{"formula": "MgCdZn2S4", "sg": "P-42m", "case": "+1% biaxial strain in the (001) plane", "xc": "PBEsol+D3(BJ)", "average volume per atom [Å³/atom]": 20.8}
{"formula": "KCdSb", "sg": "No. 194", "xc": "r2SCAN", "remark": "doubtful: two programs disagree under PBEsol", "c lattice constant [Å]": 10.26}
{"formula": "ZnInAlS4", "sg": "No. 82", "case": "-3% (100) biaxial strain", "xc": "r2SCAN", "average volume per atom [Å³/atom]": 22.0}
{"formula": "Cd3STe2", "sg": "No. 44", "case": "-2% (001) biaxial strain", "xc": "PET-OMAD-S+D3(BJ) (machine-learned potential)", "remark": "without LO-TO splitting", "top zone-centre optical mode [cm⁻¹]": 282}
{"formula": "Cu3PTe4", "sg": "No. 215", "xc": "AM05+SOC", "density of electronic states g(E) within roughly 0.2 eV on either side of the Fermi level [states/eV per atom]": 0.399}
{"formula": "RuPt", "sg": "No. 123", "case": "+2.25% [100]/[001] shear strain", "xc": "vdW-DF-cx", "remark": "without LO-TO splitting", "top zone-centre optical mode [cm⁻¹]": 214}
{"formula": "CaCu2SiAs", "sg": "No. 107", "xc": "PET-OMat-S (machine-learned potential)", "lowest q = 0 optical phonon frequency ν_opt (minus sign if imaginary) [cm⁻¹]": 72.62}
{"formula": "Ca2S3O3", "sg": "No. 5", "xc": "PBEsol", "calculated energy band gap [eV]": 0.97}